DFT results

Mg₂SnSiP₄ (I4̄), Bi_{Sn} center, 1 in 8; DFT-PBEsol (remark: doubtful: the moment doesn't fit the electron count, so bands are partly filled on this k-mesh); net spin moment of the cell 0.750 μB; largest spin moment on one atom 0.073 μB
Rb2LiLuCl6 (Fm-3m), neutral Li vacancy, 40-atom cell; RS-DDH (remark: doubtful); net spin moment of the cell 1 μB
LiH₂N, Ni_{Li} center in a sheet, 12.5% Ni; v2-sregTM; net spin moment of the cell 1 μB; largest spin moment on one atom 0.899 μB
CdI₂, Ag_{Cd} center in a sheet, 1 in 12; DFT-PBEsol; net spin moment of the cell 1 μB; largest spin moment on one atom 0.184 μB
Rb₂AgCrCl₆ (Fm3̄m), V_{Ag}× center, 40-atom cell; DFT (r2SCAN); net spin moment of the cell 11 μB; largest spin moment on one atom 2.853 μB
ilmenite CdSnO3 (R-3), Cr substituting for Sn, 1 in 8; DFT (r2SCAN); net spin moment of the cell 2 μB; largest spin moment on one atom 1.907 μB
Rb₂NaHoF₆ (Fm3̄m), K-for-Rb substitution, on 1 of 6 sublattice sites; DFT-PBEsol; net spin moment of the cell 12 μB; largest spin moment on one atom 3.866 μB
SC16 GaAs, Mo_{Ga} center, 1 in 16; LAK; net spin moment of the cell 2.926 μB; largest spin moment on one atom 2.318 μB
Cs₂Ca₂PAs (P4mm), Ag_{Ca} center, 1 in 8; optB88-vdW; net spin moment of the cell 0.945 μB; largest spin moment on one atom 0.071 μB
hcp Co (P6₃/mmc), Al_{Co} center, 1 in 36; DFT-PBEsol (remark: doubtful); net spin moment of the cell 54.13 μB
YTiSi₂O₇ (C2), V_{O}× center (site 2 of 4), 33-atom cell; DFT-PBEsol; net spin moment of the cell 3 μB; largest spin moment on one atom 0.716 μB
Na2FeSe2 (Ibam), neutral Se vacancy, 30-atom cell; DFT (r2SCAN) (remark: not the ground state); net spin moment of the cell 22 μB; largest spin moment on one atom 3.361 μB